Computed values

## amorphous Ga-Zn oxide (Ga:Zn = 1:5), Zn atom (bonded to 4 O; 3.28 Å from the defect) at an O vacancy holding one H (charge +1; as H on metal; the missing O was bonded to 1 Ga and 3 Zn; nearest metals Zn at 1.9 Å, Ga at 2.0 Å, Zn at 2.0 Å, Zn at 2.4 Å and Zn at 3.1 Å)
LAK on r2SCAN geometries results
remark: such values missed their lab check; a learned potential made the glass
C_Q(⁶⁷Zn): -19.5 MHz